DFT-r2SCAN run on TiNb2Fe4Sn (P4/mmm) finished: average volume per atom = 14.8 Å^3/atom
B3LYP run on TaNSe (Pmmn) finished: average volume per atom = 31.2 Å^3/atom